Relaxed structures from a DFT study of one Zr atom on free-standing monolayer 1H-WS2 with two neighbouring S vacancies in the upper face

They can include metastable forms and reference structures, such as a clean host or a free molecule. Learned potentials proposed many of the starting structures, and made any amorphous part.

A slab (S52W27Zr, net moment 2 μB), relaxed in r2SCAN+rVV10:
80
Lattice="14.2655 8.2362 0 -14.2655 8.2362 0 0 0 17" pbc="T T F"
S -0.798 1.464 6.671
S 0.787 15.109 6.676
S 2.371 1.463 6.845
S 11.847 6.848 6.818
S 2.442 12.324 6.842
S -2.4 4.15 6.89
S 0.812 4.157 6.898
S -10.253 6.862 6.859
S 10.299 9.638 6.898
S 5.593 12.346 6.941
S -0.846 12.351 6.883
S -5.543 4.138 6.966
S 3.973 4.12 7.017
S 7.126 4.133 7.037
S -7.132 6.901 6.989
S -3.974 6.903 6.99
S -0.8 6.908 6.959
S 2.39 6.876 6.989
S 5.559 6.86 7.024
S 8.723 6.877 6.998
S -8.737 9.648 7.01
S -5.563 9.641 7.029
S -2.389 9.641 6.995
S 0.784 9.623 6.96
S 3.981 9.597 6.976
S 7.15 9.605 6.984
S -3.981 12.37 6.998
W 13.497 7.872 8.197
W 0.696 2.247 8.345
W -11.967 7.795 8.289
W 0.815 13.319 8.313
W -2.299 2.27 8.368
W 3.958 13.278 8.434
W -3.953 5.042 8.518
W -0.796 5.029 8.467
W 2.362 5.029 8.537
W -7.129 5.051 8.529
W -8.76 7.795 8.525
W -2.376 7.803 8.548
W 0.791 7.796 8.533
W 10.383 7.823 8.482
W 5.563 10.536 8.531
W 8.75 10.542 8.522
W -0.78 10.575 8.521
W 2.378 10.553 8.494
W -2.345 13.342 8.476
W 3.895 2.27 8.55
W 5.54 5.038 8.597
W 8.733 5.061 8.577
W -5.556 7.798 8.571
W 3.963 7.79 8.565
W 7.156 7.796 8.57
W -7.154 10.54 8.596
W -3.956 10.557 8.575
S 2.086 1.226 10.02
S -2.322 4.042 10.009
S 0.725 4.013 10.002
S -10.478 6.872 9.982
S 12.135 7.019 10.002
S 10.444 9.639 10.02
S -0.707 12.516 10.03
S 2.338 12.463 9.989
S -5.53 4.131 10.088
S 3.91 4.095 10.127
S -0.789 6.841 10.077
S -7.176 6.875 10.103
S -3.95 6.86 10.109
S 2.356 6.862 10.109
S 5.554 6.889 10.139
S 8.806 6.922 10.1
S -8.787 9.596 10.121
S -5.546 9.627 10.144
S -2.345 9.65 10.111
S 7.166 9.643 10.106
S 0.803 9.65 10.078
S 3.952 9.654 10.092
S -3.896 12.425 10.103
S 5.519 12.39 10.058
S 7.141 4.141 10.156
Zr 0.659 15.19 10.329

A slab (S52W27Zr), relaxed in r2SCAN+rVV10:
80
Lattice="14.2655 8.2362 0 -14.2655 8.2362 0 0 0 17" pbc="T T F"
Zr 11.949 8.627 6.208
S -0.569 1.666 7.083
S -2.465 14.769 7.267
S 0.79 15.088 7.282
S 10.18 9.701 7.401
S -2.393 4.194 7.468
S 0.878 4.181 7.538
S 8.659 6.813 7.538
S -10.305 6.89 7.531
S -11.84 9.625 7.517
S -0.763 12.286 7.531
S 2.373 12.326 7.52
S -5.58 4.168 7.568
S 5.53 6.842 7.643
S -7.151 6.889 7.629
S -3.978 6.896 7.622
S -0.783 6.905 7.596
S 2.396 6.871 7.642
S -2.385 9.601 7.639
S 0.791 9.594 7.621
S 3.952 9.597 7.621
S 7.088 9.603 7.577
S -3.992 12.265 7.612
S 5.551 12.351 7.579
S 3.979 4.109 7.651
S -8.725 9.621 7.652
S -5.568 9.598 7.67
S -7.153 12.324 7.654
W 13.343 7.915 8.562
W -2.271 2.255 8.853
W 10.359 7.767 8.949
W 0.744 2.259 8.972
W -12.019 7.708 8.981
W 0.828 13.374 8.986
W -3.957 5.021 9.12
W -0.776 5.017 9.078
W 8.699 10.55 9.093
W -2.329 13.246 9.079
W 3.932 13.285 9.093
W 3.923 2.264 9.186
W -7.15 5.041 9.16
W 2.389 5.028 9.191
W 5.547 5.021 9.221
W -8.767 7.778 9.176
W -5.564 7.766 9.214
W -2.373 7.771 9.189
W 0.798 7.776 9.191
W 3.965 7.786 9.208
W 7.15 7.781 9.15
W -7.148 10.512 9.234
W -3.961 10.504 9.218
W -0.778 10.531 9.169
W 2.366 10.545 9.159
W 5.541 10.531 9.161
W -5.534 13.26 9.163
S 12.126 7.03 10.413
S 10.468 9.588 10.492
S -2.308 3.961 10.567
S 0.736 3.997 10.641
S -10.483 6.865 10.645
S 8.842 6.912 10.64
S -12.125 9.47 10.613
S -0.702 12.491 10.644
S 2.317 12.472 10.647
S -5.529 4.099 10.694
S -3.949 6.811 10.74
S -0.788 6.799 10.716
S 0.799 9.63 10.743
S 3.955 9.648 10.743
S 7.174 9.62 10.702
S -3.897 12.4 10.716
S 5.504 12.378 10.7
S 3.935 4.083 10.774
S -7.184 6.846 10.751
S 2.373 6.855 10.767
S 5.582 6.881 10.756
S -8.78 9.581 10.77
S -5.551 9.591 10.792
S -2.348 9.611 10.763
S -7.105 12.367 10.773

A slab (S52W27Zr), relaxed in r2SCAN+rVV10:
80
Lattice="14.2655 8.2362 0 -14.2655 8.2362 0 0 0 17" pbc="T T F"
Zr -13.46 8.695 6.17
S -0.936 1.42 7.425
S 2.572 1.485 7.44
S 0.766 14.94 7.412
S 0.81 4.152 7.546
S -10.265 6.86 7.546
S -2.405 15.081 7.504
S -2.426 4.126 7.607
S 10.244 9.623 7.609
S -0.809 12.292 7.607
S 2.362 12.304 7.606
S -5.565 4.119 7.682
S 7.149 4.126 7.703
S 4.014 4.166 7.658
S -7.117 6.865 7.674
S -3.973 6.867 7.692
S -0.802 6.873 7.66
S 2.389 6.874 7.674
S 5.559 6.875 7.708
S 8.707 6.862 7.677
S -8.651 9.627 7.657
S -5.532 9.61 7.708
S -2.383 9.597 7.695
S 0.786 9.591 7.681
S 3.962 9.596 7.691
S 7.122 9.608 7.696
S -3.97 12.341 7.675
S 5.553 12.339 7.659
W 0.832 2.172 8.931
W -11.973 7.873 8.928
W -0.797 16.003 8.941
W -2.379 2.226 9.092
W 0.737 13.297 9.089
W 3.992 2.304 9.177
W -7.149 5.038 9.237
W -3.967 5.019 9.23
W -0.799 4.986 9.153
W 2.373 5.009 9.188
W -8.742 7.784 9.188
W 0.79 7.76 9.236
W 10.352 7.79 9.172
W -0.791 10.524 9.239
W 2.364 10.524 9.23
W 8.721 10.523 9.24
W -2.343 13.302 9.17
W 3.919 13.284 9.152
W 5.561 5.041 9.262
W -5.551 7.775 9.263
W -2.377 7.764 9.251
W 3.96 7.775 9.263
W 7.147 7.787 9.264
W -7.119 10.529 9.262
W -3.947 10.529 9.263
W 5.537 10.53 9.251
W -5.526 13.28 9.252
S 2.222 1.282 10.633
S 0.751 3.92 10.627
S -10.498 6.924 10.623
S -2.328 4.009 10.716
S 10.403 9.587 10.749
S -0.76 12.449 10.748
S 2.307 12.45 10.714
S -2.166 15.217 10.677
S -5.551 4.117 10.802
S 3.931 4.093 10.783
S -3.957 6.836 10.816
S -0.787 6.786 10.772
S 2.358 6.812 10.795
S -7.187 6.87 10.795
S 5.556 6.869 10.83
S 8.792 6.891 10.79
S -8.755 9.592 10.782
S -5.538 9.61 10.829
S -2.359 9.606 10.819
S 0.791 9.604 10.802
S 3.943 9.626 10.816
S 7.141 9.624 10.819
S -7.115 12.363 10.826
S -3.901 12.401 10.79
S 5.484 12.396 10.771

A slab (S52W27Zr, net moment 2 μB), relaxed in r2SCAN+rVV10:
80
Lattice="14.2655 8.2362 0 -14.2655 8.2362 0 0 0 17" pbc="T T F"
S -0.815 1.667 6.682
S 0.931 14.984 6.696
S -2.589 14.967 6.846
S 2.359 1.386 7.046
S -2.433 4.235 6.996
S 0.821 4.205 7.025
S 10.256 9.65 6.997
S -0.87 12.328 7.013
S 2.503 12.273 6.96
S -5.561 4.151 7.107
S -10.263 6.868 7.054
S -3.995 6.93 7.142
S -0.814 6.937 7.099
S 2.38 6.875 7.139
S 8.663 6.86 7.128
S 0.774 9.616 7.1
S 3.992 9.569 7.119
S 7.128 9.592 7.122
S -4.034 12.327 7.145
S 5.6 12.34 7.094
S 3.953 4.096 7.181
S 7.096 4.114 7.2
S 5.534 6.835 7.176
S -7.141 6.898 7.154
S -8.756 9.633 7.185
S -5.591 9.635 7.197
S -2.4 9.644 7.154
Zr 13.449 7.889 8.098
W -2.341 2.352 8.436
W 0.845 13.249 8.402
W 0.666 2.317 8.46
W -12.001 7.703 8.523
W -0.81 5.058 8.593
W 10.336 7.826 8.573
W 2.387 10.521 8.628
W 8.736 10.539 8.644
W -2.395 13.298 8.605
W 3.977 13.268 8.593
W 3.866 2.25 8.714
W -7.133 5.045 8.686
W 2.347 5.035 8.692
W -3.97 5.066 8.657
W 8.707 5.051 8.727
W -8.758 7.78 8.701
W -5.569 7.798 8.738
W -2.388 7.812 8.703
W 0.781 7.8 8.681
W 3.954 7.775 8.718
W 7.127 7.784 8.714
W -3.979 10.546 8.739
W 5.56 10.523 8.679
W -0.778 10.58 8.667
W 5.516 5.023 8.758
W -7.177 10.53 8.768
S 2.025 1.237 10.147
S 0.692 4.033 10.148
S -2.335 4.059 10.13
S 12.07 6.968 10.134
S 10.461 9.651 10.106
S 2.351 12.414 10.106
S -5.53 4.119 10.229
S -10.44 6.842 10.17
S -0.8 6.847 10.224
S 8.792 6.928 10.231
S 3.952 9.638 10.24
S 7.167 9.635 10.246
S 0.803 9.65 10.224
S 5.525 12.37 10.217
S -0.73 12.549 10.207
W 0.273 14.933 10.155
S 3.88 4.081 10.287
S 7.121 4.138 10.318
S -7.175 6.859 10.275
S -3.957 6.863 10.267
S 2.34 6.863 10.264
S 5.539 6.877 10.297
S -8.814 9.586 10.295
S -5.564 9.622 10.315
S -2.344 9.657 10.265
S -3.928 12.411 10.259

A slab (S52W27Zr), relaxed in r2SCAN+rVV10:
80
Lattice="14.2655 8.2362 0 -14.2655 8.2362 0 0 0 17" pbc="T T F"
Zr 13.404 7.744 6.034
S -0.782 1.394 7.628
S 2.464 1.427 7.636
S 0.812 15.107 7.628
S 0.825 4.131 7.733
S 11.851 6.847 7.728
S -10.278 6.891 7.732
S -5.556 4.123 7.821
S -2.392 4.104 7.763
S 3.989 4.141 7.814
S 7.136 4.124 7.843
S -7.122 6.87 7.822
S -3.963 6.861 7.832
S -0.793 6.863 7.81
S 2.385 6.876 7.822
S 5.544 6.874 7.847
S 8.694 6.865 7.821
S -8.688 9.627 7.813
S -5.544 9.607 7.847
S -2.381 9.603 7.832
S 0.789 9.606 7.821
S 3.956 9.617 7.831
S 7.122 9.615 7.832
S 10.28 9.621 7.758
S -3.978 12.34 7.821
S -0.796 12.337 7.759
S 2.353 12.357 7.763
S 5.544 12.361 7.809
W 0.842 2.19 9.166
W 13.474 7.785 9.208
W -11.949 7.876 9.166
W -2.341 2.197 9.253
W 3.948 2.284 9.338
W -0.786 4.983 9.32
W 10.324 7.799 9.334
W -2.353 13.285 9.334
W 3.919 13.307 9.319
W 0.728 13.356 9.254
W -7.143 5.042 9.381
W -3.953 5.01 9.37
W 2.376 5.02 9.354
W 5.548 5.039 9.403
W 8.729 5.044 9.394
W -8.733 7.79 9.354
W -5.547 7.772 9.402
W -2.371 7.768 9.389
W 0.791 7.773 9.382
W 3.953 7.79 9.402
W 7.135 7.791 9.4
W -7.131 10.529 9.403
W -3.955 10.527 9.4
W -0.789 10.542 9.373
W 5.537 10.542 9.389
W 8.731 10.525 9.373
W 2.358 10.551 9.37
S 0.766 3.962 10.827
S -10.453 6.925 10.828
S 2.238 1.296 10.867
S -2.322 3.996 10.867
S -5.541 4.114 10.939
S 3.934 4.093 10.934
S -0.784 6.802 10.92
S 2.36 6.838 10.946
S -7.168 6.868 10.946
S 8.762 6.889 10.94
S 12.041 6.957 10.868
S -8.758 9.603 10.934
S 0.789 9.624 10.939
S 10.403 9.597 10.902
S -3.922 12.388 10.94
S 5.495 12.399 10.92
S -0.756 12.455 10.902
S 2.296 12.471 10.866
S 7.14 4.127 10.964
S -3.947 6.833 10.952
S 5.544 6.875 10.966
S -5.543 9.607 10.966
S -2.357 9.614 10.953
S 3.94 9.645 10.952
S 7.143 9.63 10.953

A slab (S52W27Zr, net moment 2 μB), relaxed in r2SCAN+rVV10:
80
Lattice="14.2655 8.2362 0 -14.2655 8.2362 0 0 0 17" pbc="T T F"
S -0.763 2.136 6.498
Zr 13.168 8.064 6.809
S -2.874 14.728 6.789
S 2.414 1.411 7.132
S -2.466 4.301 7.14
S 10.281 9.626 7.085
S 0.955 14.967 7.071
S 0.892 4.27 7.181
S -10.204 6.84 7.212
S -0.801 12.263 7.197
S 2.429 12.268 7.228
S -5.573 4.14 7.277
S 3.988 4.123 7.344
S 8.612 6.835 7.286
S -7.119 6.869 7.338
S -3.997 6.916 7.325
S -0.791 6.949 7.267
S 2.412 6.887 7.339
S -8.719 9.618 7.35
S -2.408 9.599 7.326
S 0.815 9.59 7.316
S 3.989 9.575 7.342
S 7.117 9.589 7.302
S -4.038 12.245 7.312
S 5.564 12.332 7.308
S 5.535 6.842 7.372
S -5.586 9.6 7.378
S -7.163 12.334 7.367
W 0.641 2.32 8.524
W -2.259 2.371 8.481
W 10.368 7.766 8.642
W -0.792 5.062 8.732
W -11.891 7.788 8.658
W 0.778 13.23 8.706
W -2.366 13.263 8.732
W -3.974 5.048 8.829
W 8.768 10.512 8.78
W 3.94 13.273 8.812
W 3.89 2.267 8.852
W -7.133 5.026 8.878
W 2.386 5.037 8.871
W 5.541 5.019 8.94
W -8.728 7.771 8.874
W -5.562 7.773 8.929
W -2.381 7.78 8.883
W 0.797 7.777 8.881
W 3.97 7.775 8.933
W 7.139 7.782 8.896
W -7.161 10.52 8.943
W -3.974 10.497 8.92
W -0.79 10.51 8.853
W 2.394 10.508 8.871
W 5.566 10.517 8.89
W -5.549 13.262 8.882
W -0.238 15.656 9.128
S 2.025 1.285 10.238
S -2.3 4 10.245
S 10.559 9.607 10.156
S 0.692 3.982 10.263
S -10.439 6.888 10.341
S -0.772 12.429 10.333
S -2.24 15.14 10.294
S -5.51 4.067 10.396
S -0.792 6.806 10.402
S 8.851 6.923 10.36
S 0.795 9.615 10.437
S 7.221 9.63 10.421
S -3.898 12.394 10.399
S 2.314 12.426 10.361
S 5.516 12.373 10.42
S 3.906 4.063 10.462
S 7.149 4.128 10.494
S -7.165 6.839 10.466
S -3.946 6.827 10.453
S 2.355 6.84 10.469
S 5.572 6.866 10.493
S -8.809 9.586 10.457
S -5.563 9.602 10.502
S -2.352 9.607 10.459
S 3.975 9.629 10.472

A slab (S52W27Zr, net moment 2 μB), relaxed in r2SCAN+rVV10:
80
Lattice="14.2655 8.2362 0 -14.2655 8.2362 0 0 0 17" pbc="T T F"
Zr 13.248 7.649 6.293
S 11.323 6.539 6.921
S -0.771 1.639 7.175
S 1.034 14.985 7.176
S 10.237 9.658 7.35
S -0.784 12.274 7.349
S 2.429 1.403 7.434
S -2.423 4.211 7.404
S 0.849 4.207 7.436
S -10.198 6.869 7.436
S 2.434 12.27 7.404
S -5.57 4.146 7.505
S 8.58 6.841 7.477
S -3.987 6.896 7.542
S -0.795 6.901 7.508
S -2.404 9.591 7.518
S 0.805 9.577 7.505
S 3.978 9.573 7.543
S 7.103 9.597 7.519
S -4.052 12.247 7.477
S 5.578 12.334 7.508
S 3.971 4.107 7.587
S 7.089 4.094 7.579
S 5.517 6.838 7.585
S -7.121 6.878 7.562
S 2.395 6.868 7.562
S -8.724 9.623 7.587
S -5.586 9.596 7.585
W -2.345 2.312 8.829
W 13.927 8.041 8.777
W 0.829 13.286 8.83
W 0.711 2.317 8.898
W -11.904 7.694 8.899
W 10.314 7.805 8.855
W -2.35 13.267 8.855
W -0.798 5.025 9.007
W -0.785 10.536 9.023
W 8.731 10.526 9.023
W 3.952 13.27 9.007
W 3.915 2.261 9.119
W -7.136 5.032 9.096
W -3.963 5.037 9.057
W 2.369 5.03 9.112
W 8.718 5.034 9.069
W -8.725 7.774 9.112
W -5.552 7.774 9.142
W -2.38 7.782 9.095
W 0.789 7.779 9.096
W 3.956 7.779 9.143
W 7.122 7.782 9.104
W -3.966 10.514 9.104
W 2.379 10.523 9.057
W 5.549 10.522 9.095
W 5.535 5.022 9.161
W -7.15 10.52 9.161
S 12.208 7.049 10.156
S 2.115 1.222 10.531
S -2.334 4.002 10.528
S 10.455 9.575 10.46
S -0.747 12.504 10.46
S 2.297 12.452 10.529
S 0.717 4.024 10.582
S -5.525 4.089 10.627
S -10.422 6.846 10.583
S -0.8 6.821 10.629
S 8.844 6.92 10.561
S -2.34 9.64 10.643
S 0.778 9.645 10.627
S 7.178 9.627 10.643
S -3.852 12.437 10.561
S 5.507 12.371 10.63
S 3.914 4.081 10.703
S 7.167 4.139 10.699
S -7.152 6.843 10.689
S -3.94 6.834 10.669
S 2.349 6.858 10.689
S 5.559 6.874 10.707
S -8.775 9.587 10.703
S -5.534 9.616 10.707
S 3.947 9.645 10.669
